Y₂ZnPt₃ (R-3m, No. 166), lattice parameters set to Y₂ZnNi₃ values
functional: HISS
calculated band gap: 0.00 eV